Relaxed structures from a DFT study of atomic N adsorbed on Ru(0001) precovered with 2.0 CH2CHCHCH2 per nm²

They can include metastable forms and reference structures, such as a clean host or a free molecule. Learned potentials proposed many of the starting structures, and made any amorphous part.

A slab (C8H12NRu64), relaxed in rev-vdW-DF2 with the first 32 atoms held:
85
Lattice="10.8425 0 0 -5.4212 9.3898 0 0 0 22.5" pbc="T T F"
Ru 0 1.565 6
Ru 2.711 1.565 6
Ru 5.421 1.565 6
Ru 8.132 1.565 6
Ru -1.355 3.912 6
Ru 1.355 3.912 6
Ru 4.066 3.912 6
Ru 6.777 3.912 6
Ru -2.711 6.26 6
Ru 0 6.26 6
Ru 2.711 6.26 6
Ru 5.421 6.26 6
Ru -4.066 8.607 6
Ru -1.355 8.607 6
Ru 1.355 8.607 6
Ru 4.066 8.607 6
Ru 1.355 0.783 8.138
Ru 4.066 0.783 8.138
Ru 6.777 0.783 8.138
Ru 9.487 0.783 8.138
Ru 0 3.13 8.138
Ru 2.711 3.13 8.138
Ru 5.421 3.13 8.138
Ru 8.132 3.13 8.138
Ru -1.355 5.477 8.138
Ru 1.355 5.477 8.138
Ru 4.066 5.477 8.138
Ru 6.777 5.477 8.138
Ru -2.711 7.825 8.138
Ru 0 7.825 8.138
Ru 2.711 7.825 8.138
Ru 5.421 7.825 8.138
Ru 8.136 1.567 10.234
Ru 4.052 3.926 10.244
Ru -0.004 1.569 10.286
Ru 2.726 1.566 10.271
Ru 5.425 1.55 10.269
Ru -1.352 3.904 10.284
Ru 1.365 3.908 10.273
Ru 6.791 3.912 10.273
Ru 0.012 6.243 10.261
Ru 2.701 6.247 10.27
Ru -2.707 6.258 10.274
Ru 5.429 6.255 10.262
Ru -4.054 8.598 10.278
Ru -1.359 8.61 10.279
Ru 1.363 8.61 10.275
Ru 4.065 8.604 10.298
Ru 1.321 0.775 12.328
Ru 0.06 3.145 12.324
Ru 5.403 3.135 12.33
Ru 1.37 5.431 12.337
Ru 4.069 5.49 12.317
Ru -2.718 7.834 12.349
Ru 5.436 7.853 12.322
Ru 9.571 0.74 12.395
Ru 4.058 0.812 12.362
Ru 6.734 0.766 12.367
Ru 2.687 3.085 12.358
Ru 8.159 3.204 12.383
Ru -1.362 5.451 12.353
Ru 6.787 5.481 12.395
Ru -0.017 7.845 12.382
Ru 2.733 7.776 12.38
N 8.144 1.571 13.394
C 4.008 2.445 14.185
C -1.17 7.024 14.171
C 5.306 4.619 14.292
H 4.308 5.152 14.331
C 1.352 7.04 14.338
H 3.051 2.994 14.43
H -1.181 5.913 14.384
H 1.331 5.917 14.406
C 5.239 3.194 14.457
C 6.477 5.426 14.549
C 0.081 7.701 14.499
H -2.08 7.491 14.597
C 2.624 7.678 14.556
H 3.955 1.45 14.667
H 6.288 6.434 14.936
H 6.067 2.691 14.967
H 7.314 4.916 15.041
H 3.421 7.063 14.98
H 0.054 8.649 15.044
H 2.601 8.699 14.954

A slab (C8H12NRu64), relaxed in rev-vdW-DF2 with the first 32 atoms held:
85
Lattice="10.8425 0 0 -5.4212 9.3898 0 0 0 22.5" pbc="T T F"
Ru 0 1.565 6
Ru 2.711 1.565 6
Ru 5.421 1.565 6
Ru 8.132 1.565 6
Ru -1.355 3.912 6
Ru 1.355 3.912 6
Ru 4.066 3.912 6
Ru 6.777 3.912 6
Ru -2.711 6.26 6
Ru 0 6.26 6
Ru 2.711 6.26 6
Ru 5.421 6.26 6
Ru -4.066 8.607 6
Ru -1.355 8.607 6
Ru 1.355 8.607 6
Ru 4.066 8.607 6
Ru 1.355 0.783 8.138
Ru 4.066 0.783 8.138
Ru 6.777 0.783 8.138
Ru 9.487 0.783 8.138
Ru 0 3.13 8.138
Ru 2.711 3.13 8.138
Ru 5.421 3.13 8.138
Ru 8.132 3.13 8.138
Ru -1.355 5.477 8.138
Ru 1.355 5.477 8.138
Ru 4.066 5.477 8.138
Ru 6.777 5.477 8.138
Ru -2.711 7.825 8.138
Ru 0 7.825 8.138
Ru 2.711 7.825 8.138
Ru 5.421 7.825 8.138
Ru 8.136 1.572 10.233
Ru 4.054 3.918 10.25
Ru 0.004 1.567 10.281
Ru 2.731 1.563 10.269
Ru 5.43 1.552 10.264
Ru -1.35 3.914 10.287
Ru 1.379 3.904 10.279
Ru 6.795 3.913 10.262
Ru 2.727 6.249 10.27
Ru -2.701 6.268 10.269
Ru 0.004 6.256 10.264
Ru 5.43 6.262 10.272
Ru -4.061 8.603 10.289
Ru -1.349 8.603 10.28
Ru 1.371 8.615 10.276
Ru 4.074 8.61 10.288
Ru 1.334 0.76 12.322
Ru 4.08 0.766 12.339
Ru 0.041 3.142 12.312
Ru 5.401 3.161 12.339
Ru 1.381 5.476 12.318
Ru 4.108 5.51 12.347
Ru 6.775 5.484 12.329
Ru -2.734 7.831 12.332
Ru 2.742 7.773 12.329
Ru 5.415 7.859 12.34
Ru 9.572 0.744 12.395
Ru 6.728 0.764 12.372
Ru 2.683 3.106 12.414
Ru 8.146 3.189 12.373
Ru -1.366 5.451 12.415
Ru 0.035 7.832 12.392
N 8.139 1.566 13.396
C 5.254 4.546 14.172
C 1.176 6.993 14.18
C 3.813 2.469 14.427
C 5.109 3.125 14.45
H 4.351 5.195 14.385
H 1.303 5.888 14.363
C -1.314 6.668 14.496
C -0.139 7.521 14.505
H 3.844 1.377 14.616
C 2.543 3.11 14.588
H 6.145 5.037 14.609
C -1.307 5.241 14.587
H 2.041 7.535 14.605
H -2.263 7.183 14.721
H 1.719 2.483 14.941
H 5.937 2.593 14.928
H -0.394 4.743 14.928
H 2.535 4.122 15.002
H -2.218 4.766 14.961
H -0.214 8.475 15.033

A slab (C8H12NRu64), relaxed in rev-vdW-DF2 with the first 32 atoms held:
85
Lattice="10.8425 0 0 -5.4212 9.3898 0 0 0 22.5" pbc="T T F"
Ru 0 1.565 6
Ru 2.711 1.565 6
Ru 5.421 1.565 6
Ru 8.132 1.565 6
Ru -1.355 3.912 6
Ru 1.355 3.912 6
Ru 4.066 3.912 6
Ru 6.777 3.912 6
Ru -2.711 6.26 6
Ru 0 6.26 6
Ru 2.711 6.26 6
Ru 5.421 6.26 6
Ru -4.066 8.607 6
Ru -1.355 8.607 6
Ru 1.355 8.607 6
Ru 4.066 8.607 6
Ru 1.355 0.783 8.138
Ru 4.066 0.783 8.138
Ru 6.777 0.783 8.138
Ru 9.487 0.783 8.138
Ru 0 3.13 8.138
Ru 2.711 3.13 8.138
Ru 5.421 3.13 8.138
Ru 8.132 3.13 8.138
Ru -1.355 5.477 8.138
Ru 1.355 5.477 8.138
Ru 4.066 5.477 8.138
Ru 6.777 5.477 8.138
Ru -2.711 7.825 8.138
Ru 0 7.825 8.138
Ru 2.711 7.825 8.138
Ru 5.421 7.825 8.138
Ru 8.137 1.568 10.229
Ru 0 1.568 10.288
Ru 2.728 1.551 10.251
Ru 5.426 1.558 10.268
Ru -1.353 3.902 10.298
Ru 1.362 3.905 10.273
Ru 4.062 3.921 10.263
Ru 6.788 3.903 10.289
Ru 2.716 6.243 10.259
Ru -2.702 6.261 10.28
Ru 0.01 6.251 10.252
Ru 5.429 6.264 10.264
Ru -4.06 8.6 10.288
Ru -1.357 8.602 10.274
Ru 1.361 8.61 10.275
Ru 4.07 8.604 10.286
Ru 4.099 0.777 12.333
Ru 0.044 3.136 12.346
Ru 1.374 5.466 12.319
Ru 4.107 5.503 12.305
Ru 6.767 5.473 12.331
Ru 5.438 7.833 12.336
Ru 9.548 0.734 12.384
Ru 1.316 0.793 12.361
Ru 6.735 0.772 12.366
Ru 2.704 3.151 12.368
Ru 5.405 3.168 12.371
Ru 8.139 3.222 12.396
Ru -1.381 5.472 12.359
Ru -2.723 7.797 12.352
Ru 2.74 7.769 12.375
Ru -0.012 7.852 12.381
N 8.148 1.568 13.396
C 1.474 2.285 14.185
C -1.163 6.991 14.184
C 4.002 2.347 14.31
H 1.314 5.849 14.341
C 1.362 6.98 14.297
H 1.482 1.172 14.401
H 4.003 1.216 14.353
H -1.176 5.875 14.384
C 2.723 2.976 14.496
C 5.261 3.005 14.544
C 2.649 7.575 14.545
C 0.101 7.651 14.496
H 0.571 2.726 14.647
H -2.058 7.45 14.643
H 6.091 2.386 14.896
H 3.438 6.913 14.913
H 5.21 3.993 15.015
H 2.657 8.573 14.996
H 2.689 3.914 15.059
H 0.096 8.583 15.071

A slab (C8H12NRu64), relaxed in rev-vdW-DF2 with the first 32 atoms held:
85
Lattice="10.8425 0 0 -5.4212 9.3898 0 0 0 22.5" pbc="T T F"
Ru 0 1.565 6
Ru 2.711 1.565 6
Ru 5.421 1.565 6
Ru 8.132 1.565 6
Ru -1.355 3.912 6
Ru 1.355 3.912 6
Ru 4.066 3.912 6
Ru 6.777 3.912 6
Ru -2.711 6.26 6
Ru 0 6.26 6
Ru 2.711 6.26 6
Ru 5.421 6.26 6
Ru -4.066 8.607 6
Ru -1.355 8.607 6
Ru 1.355 8.607 6
Ru 4.066 8.607 6
Ru 1.355 0.783 8.138
Ru 4.066 0.783 8.138
Ru 6.777 0.783 8.138
Ru 9.487 0.783 8.138
Ru 0 3.13 8.138
Ru 2.711 3.13 8.138
Ru 5.421 3.13 8.138
Ru 8.132 3.13 8.138
Ru -1.355 5.477 8.138
Ru 1.355 5.477 8.138
Ru 4.066 5.477 8.138
Ru 6.777 5.477 8.138
Ru -2.711 7.825 8.138
Ru 0 7.825 8.138
Ru 2.711 7.825 8.138
Ru 5.421 7.825 8.138
Ru 8.141 1.562 10.245
Ru 0.008 1.557 10.306
Ru 2.717 1.566 10.269
Ru 5.435 1.562 10.264
Ru -1.345 3.906 10.27
Ru 1.366 3.917 10.262
Ru 4.061 3.929 10.259
Ru 6.794 3.919 10.276
Ru -2.7 6.254 10.291
Ru 0.002 6.264 10.269
Ru 2.723 6.253 10.254
Ru 5.436 6.255 10.274
Ru -4.047 8.604 10.268
Ru -1.352 8.607 10.267
Ru 1.355 8.623 10.267
Ru 4.076 8.618 10.278
Ru 0.039 3.158 12.313
Ru 2.735 3.164 12.334
Ru 5.391 3.188 12.318
Ru 4.107 5.51 12.316
Ru 6.763 5.466 12.331
Ru -2.724 7.81 12.328
Ru 2.732 7.788 12.316
Ru 5.406 7.809 12.318
Ru 0.032 7.867 12.341
Ru 9.552 0.733 12.387
Ru 1.329 0.773 12.423
Ru 4.1 0.798 12.387
Ru 6.735 0.753 12.375
Ru 8.124 3.201 12.371
Ru -1.38 5.459 12.438
Ru 1.379 5.501 12.383
N 8.137 1.568 13.392
C 3.925 2.244 14.16
C 1.207 6.873 14.177
H 3.022 2.899 14.357
H 0.316 7.549 14.358
C 2.45 0.207 14.485
C 3.759 0.837 14.496
C -0.322 4.873 14.482
C 1.005 5.471 14.494
C 1.197 0.886 14.599
H 4.821 2.739 14.582
C -1.552 5.593 14.608
H 2.11 7.347 14.603
H -0.354 3.793 14.706
H -2.972 8.516 14.703
H 0.352 0.298 14.965
H 4.563 0.328 15.034
H 1.203 1.92 14.958
H 1.795 4.937 15.029
H -2.418 5.035 14.971
H -1.508 6.625 14.971
